DFT results

MACE-MPA-0 (machine-learned potential) predicts that Mo on the Ti site (Mo_Ti) (site 1 of 2) in HfTi2VN4 in #99 (1 in 8) has a substitution energy of 2.86 eV.